* SnP2S6 [R3, #146]: r2SCAN and r2SCAN+rVV10 largest component of the Pockels tensor 3.17 pm/V, maximum n³r 33.9 pm/V, maximum n³r/ε with ε along the applied field 6.10 pm/V
* MgBeTe2 [I-42d]: r2SCAN and r2SCAN+rVV10 largest component of the Pockels tensor 0.66 pm/V, maximum n³r 9.59 pm/V, maximum n³r/ε with ε along the applied field 1.19 pm/V
* In2AlAsSe3 [Cm]: r2SCAN and r2SCAN+rVV10 largest component of the Pockels tensor 6.36 pm/V, maximum n³r 127 pm/V, maximum n³r/ε with ε along the applied field 11.0 pm/V
* Ag2O3 [Fdd2, #43]: r²SCAN largest component of the Pockels tensor 4.27 pm/V, maximum n³r 113 pm/V, maximum n³r/ε with ε along the applied field 11.4 pm/V
* SrAs [P-62m, #189]: r2SCAN and r2SCAN+rVV10 largest component of the Pockels tensor 0.38 pm/V, maximum n³r 5.67 pm/V, maximum n³r/ε with ε along the applied field 0.61 pm/V
* TlClO3 [R3m, #160]: r²SCAN largest component of the Pockels tensor 10.3 pm/V, maximum n³r 59.9 pm/V, maximum n³r/ε with ε along the applied field 3.70 pm/V
* ZnS [P63mc, #186]: r²SCAN largest component of the Pockels tensor 2.08 pm/V, maximum n³r 26.3 pm/V, maximum n³r/ε with ε along the applied field 3.08 pm/V
* defect chalcopyrite HgGa2Se4 [I-4]: r2SCAN and r2SCAN+rVV10 largest component of the Pockels tensor 6.32 pm/V, maximum n³r 132 pm/V, maximum n³r/ε with ε along the applied field 10.7 pm/V
* MgCd2Te3 [Cc, #9]: r2SCAN and r2SCAN+rVV10 largest component of the Pockels tensor 5.15 pm/V, maximum n³r 84.4 pm/V, maximum n³r/ε with ε along the applied field 9.16 pm/V
* CdAl4Sb4S [R3m]: r2SCAN and r2SCAN+rVV10 largest component of the Pockels tensor 2.63 pm/V, maximum n³r 73.5 pm/V, maximum n³r/ε with ε along the applied field 6.49 pm/V
* KNaTeO3·3H2O [P31c, #159]: r²SCAN largest component of the Pockels tensor 1.34 pm/V, maximum n³r 5.61 pm/V, maximum n³r/ε with ε along the applied field 1.04 pm/V
* zinc-blende CdSe [F-43m]: r2SCAN and r2SCAN+rVV10 largest component of the Pockels tensor 4.65 pm/V, maximum n³r 77.6 pm/V, maximum n³r/ε with ε along the applied field 7.86 pm/V, RI 2.556; vs measured: CdSe (P63mc): refractive index = 2.6 (300 K, near band gap, long-wavelength side)